Simulation summary

Substitutional palladium on the hafnium site in baddeleyite-type HfO₂ (charge +2, spin 1, about C1 symmetry, nucleus: O with 1 Pd at 2.00 Å and 2 Hf at 2.29 to 2.39 Å, with the most spin) was studied in DD-PBE0 on HSE06 geometries, where its isotropic ¹⁷O hyperfine constant A_iso equals -29.4 MHz, its anisotropic part b of the ¹⁷O hyperfine interaction (A∥ = a_iso + 2b) equals -60.3 MHz, its ¹⁷O quadrupolar coupling constant CQ equals -11.3 MHz and its Voronoi atomic spin population ρ equals 0.848 electrons. A defect pair of substitutional yttrium on the aluminum site and hydrogen at an interstitial site in alpha-Al₂O₃ (R3̄c) (charge 0, spin 1/2, about C1 symmetry, nucleus: O with 4 Al at 1.87 to 2.01 Å and 1 H at 2.01 Å, 2.01 Å from the atom with the most spin) was studied in r2SCAN on HSE06 geometries (remark: this charge is never the stable one; in a test radical the isotropic part was over 25% off the all-electron value), where its isotropic ¹⁷O hyperfine constant A_iso equals -46.0 MHz and its anisotropic part b of the ¹⁷O hyperfine interaction (A∥ = a_iso + 2b) equals -10.3 MHz.